Computed values

dissociation of adsorbed N2 into 2 N adatoms on Si-terminated tetragonal MoSi2(112) at an initial N coverage of 9.7 nm⁻², surface cell area 1.24 nm² by rev-vdW-DF2 (remark: this method missed its lab check on clean surfaces' barriers; the surface itself rearranges; the layer has a lower arrangement that the search missed; may include a further rebuilding of the surface) -> transition-state energy relative to the adsorbed reactant 0.84 eV
bare Cu(111), Cr atom (in C5CrO5; bonded to 5 C, and to 2 Cu of the surface) of reacted Cr(CO)6 (split into C5CrO5 (on Cu) and CO (on Cu)), coverage 1.14 per nm² by r2SCAN+rVV10 (remark: other products may be lower) -> distance from Cr to its nearest bonded C neighbour 1.84 Å, longest Cr–C bond 1.92 Å, interatomic distance of the Cr-Cu bond (adsorbate to substrate) 2.57 Å, vertical position with respect to the top non-H surface atom prior to adsorption 2.2 Å
low-density a-InGaZnO4 (ρ = 4.75 g/cm³), metal with a share of the trapped electrons at an O vacancy holding one H (charge -1; with two electrons trapped on metals) by HSE06 ΔSCF on r2SCAN geometries (remark: not checked against measurements; a learned potential made the glass; some sites may ionize in a larger cell; some sites aren't minima in HSE06; some sites include a lasting rearrangement of the glass; most sites are probably less stable than at charge +1) -> site-to-site variation (1σ) in the In 3d core-level shift across the 26 sites where the atom in question is In 0.49 eV
amorphous In-Ga-Zn oxide (In:Ga:Zn = 5:1:6), Zn atom (bonded to 6 O; to 5 O without the defect; 2.45 Å from the defect) at interstitial H (charge -1; as a hydroxyl; nearest metals Zn at 2.5 Å, In at 2.6 Å, In at 2.6 Å, Ga at 2.7 Å and Zn at 2.9 Å) by HSE06 on r2SCAN geometries (remark: such values missed their lab check; a learned potential made the glass; it may ionize in a larger cell; metals trap two of the electrons, and in HSE06 such forms are almost never as stable as charge +1) -> ⁶⁷Zn C_Q 5.0 MHz
bare Co(0001), surface Co atom (bonded to 9 Co, and to Br of the adsorbate; 0.1 Å above the adsorbate-free surface's top heavy atom; one of 3 alike) beside reacted HBr (split into Br (on Co) and H (on Co)), coverage 1.19 per nm² by r2SCAN on r2SCAN+rVV10 geometries (remark: other products may be lower) -> Q_Bader of Co (ground state) 0.09 e, Bader atomic charge q(Co) in the core-hole final state, hole charge counted -0.03 e, on-site spin magnetic moment μs of Co (ground state, no core hole) 1.83 μB, on-site spin magnetic moment μs of Co (XPS final state, with core hole) 0.52 μB
non-crystalline In–Ga–Zn oxide with [In]:[Ga]:[Zn] = 1:1:2, In atom (bonded to 6 O at 2.04 to 2.26 Å), quenched structure 1, no defects by r²SCAN (remark: such values missed their lab check, which had only other elements; a learned potential made the glass) -> ¹¹⁵In nuclear quadrupole coupling constant (C_Q) -158 MHz, quadrupolar asymmetry 0.40
corundum (Al2O3), Ni_{i}, charge 0, atom: O with 1 Ni at 1.84 Å and 3 Al at 1.84 to 1.91 Å, 1.8 Å from the defect by r2SCAN ΔSCF (remark: such values missed their lab check) -> O 1s core-level shift relative to the perfect crystal -0.38 eV, initial-state contribution to the O 1s core-level shift relative to the perfect crystal 0.00 eV, final-state term of the O 1s CLS (referenced to the defect-free bulk) -0.38 eV
an extra Mo atom in amorphous Ti38B25N37, relaxed from the largest voids, mean over sites by RPBE on r2SCAN geometries (remark: the same calculation in r2SCAN missed its lab check; a learned potential made the glass; the glass settled further at some sites; single hops understate the barrier to diffusion) -> lowest single-hop migration barrier 2.15 eV, saddle-point solution energy of the lowest-barrier hop vs. bulk Mo 2.61 eV
amorphous SiO2 surface with an OH density of 4.1 nm⁻², reaction O-H* + Mo(cht)(CO)3 → O-Mo(CO)3(cht·H)* (Mo(cht)(CO)3 = tricarbonyl(cycloheptatriene)molybdenum) at a full inhibitor layer of trimethoxy(propyl)silane (bound by Si(nPr)(OMe)3 + H* → SiC5H13O2* + CH4O; 2.8 per nm²), less one molecule per cell,, at a gas pressure of 10 Pa, in a 1.45 nm² simulation cell by transition-state theory on HSE06-D3(BJ)//r2SCAN+rVV10 (remark: not checked against measurements; an unconfirmed saddle; one patch of a glass that a learned potential made; the slab has a lower form; with estimated vibrations) -> decadic logarithm of the rate coefficient in s⁻¹ for reaction out of the adsorbed state at 250 °C -1.9
hexagonal C1 W1 (space group P-6m2), isolated [10-10] wire in vacuum, 1.19 nm in diameter,, modeled as a periodic W27C27 cell of 54 atoms by RPBE on rescaled r2SCAN geometries -> DOS at EF 0.420 states/(eV atom)
a regular In-O bond near the interface of amorphous Al2O3 on amorphous InGaZnO4, 2.0 Å into the amorphous InGaZnO4 from interface 1, total charge 0, reaction: In-O + H2O → In-OH + H-O by r2SCAN+rVV10 (remark: one path at one site in one model; the bonds that change differ from those named; not checked against measurements) -> initial-state energy relative to the isolated neutral site and gas-phase H2O -0.52 eV, transition-state energy, ETS, with the bare neutral site and H2O in the gas phase as the energy zero -0.26 eV, relative energy of the final state (zero: separated neutral site and H2O gas molecule) -0.68 eV
HNEtMe adsorbed on bare Si(100), with buckled dimers (p(2×2)), adsorbed without dissociation, 0.85/nm² by RPBE-D3//r2SCAN+rVV10 (remark: the same calculation in r2SCAN+rVV10 missed its lab check) -> Ead (negative values indicate attraction to the surface) -1.70 eV
bixbyite In2O3, Cr_{In}, C2-symmetric In site, charge +1, 2 unpaired electrons, no free-carrier scattering, 1e20 defects/cm³ by r2SCAN + T-matrix and Boltzmann transport (remark: this method missed its lab check on dopants that give free carriers; the defect's scattering is probably a little low; leaves out scattering by the defect's spin or reorientation) -> ⟨τph-def⁻¹⟩ at 0.5 THz 0.012 ns⁻¹, ⟨τph-def⁻¹⟩ at 1 THz 0.21 ns⁻¹, ⟨τph-def⁻¹⟩ at 1.5 THz 1.1 ns⁻¹, ⟨τph-def⁻¹⟩ at 2 THz 4.0 ns⁻¹, ⟨τph-def⁻¹⟩ at 3 THz 28 ns⁻¹, ⟨τph-def⁻¹⟩ at 4 THz 52 ns⁻¹
aqueous conversion of [Cu(C2O4)(H2O)4] (octahedral, doublet, ligand bound by 2 carboxyl O) to [Cu(C2O4)(H2O)3] (square pyramidal, doublet, ligand bound by 2 carboxyl O), balanced by liquid water; ligand, in any protonation state: oxalate by ωB97M-V/SMD//B3LYP-D4 with no outer waters (remark: not checked against measurements) -> standard Gibbs energy difference (products − reactants) at 25 °C -3.3 kJ/mol
a-ZrSiO4, reaction Zr-O + H2O → Zr-OH + H-O of one molecule with one Zr-O bond, attack at the Zr of one ZrO7 unit, 2.12 Å bond taken as typical, leaving O shared by 3 Zr at 109° and 132° to this bond by r2SCAN on r2SCAN+rVV10 geometries (remark: the same calculation in r2SCAN+rVV10 missed its lab check on reaction energies; a learned potential made the glass; other bonds change too; the search is unsure in glasses with a metal; the attacked bond doesn't fully break; includes a lasting rearrangement of the glass) -> ΔE_rxn (vs. free molecule + empty glass, negative = favourable) 0.36 eV
alpha-Si3N4 (space group P31c), Sb on Si's site, on the 6c site with 4 N neighbours at a mean 1.74 Å by G0W0 from r2SCAN + r2SCAN relaxation energies (remark: the host's gap may be too narrow; not converged with the cell's size; not checked against measurements) -> (+/-) CTL above the VBM 3.36 eV